Simulation summary

With PET-OMat-S (machine-learned potential), we obtain for rhombohedral La₈P₃NS₃ (R3̄m, No. 166) a shear modulus (Hill average) of 43.31 GPa, a Young's modulus (Hill average) of 107.4 GPa, an elastic constant C11 of 123.9 GPa, an elastic constant C12 of 31.92 GPa, an elastic constant C13 of 48.39 GPa and an elastic constant C33 of 112.7 GPa.
With SCAN, we obtain for NbW3S7Se (P3m1) (remark: doubtful: it includes the strain energy of another functional's geometry) a formation energy of -0.87 eV per atom.
Calculations on tetragonal Pd-Co compound PdCo₄ (I4/m, No. 87) with PET-OMat-S (machine-learned potential) yield a lowest optical phonon at the zone centre (negative if imaginary) of 157.8 cm⁻¹.
With r2SCAN, we obtain for monoclinic indium hafnium nitride (InHf₅N₄) (C2/m, No. 12) a formation energy of -1.02 eV per atom.
Calculations on rhombohedral Te₃As₄ (R3̄m, No. 166) (-1.2% biaxial strain in the (0001) plane) with rev-vdW-DF2 yield a density of states within about 0.2 eV of the Fermi level of 0.118 states/eV per atom, an energy relative to the unstrained cell of 2.294 meV/atom and a mean in-plane stress, positive in tension of -1.153 GPa.
With LDA, we obtain for monoclinic ordered Al₀.₅Ga₀.₅S (Cm, No. 8) a calculated smallest direct gap of 2.018 eV.
With PBEsol, we obtain for orthorhombic barium cadmium oxide (Ba₃CdO₄) (Amm2, No. 38) an extinction coefficient at 193 nm of 0.887.
With HSE06, we obtain for cubic barium calcium hafnium oxide (BaCaHf₂O₆) (Fm3̄m, No. 225) a volume of 14.1 Å³ per atom.